- Cu2AsSeS2 [Cmc21]: r²SCAN ρ × λ (worst axis) 36.9 ×10⁻¹⁶ Ω m²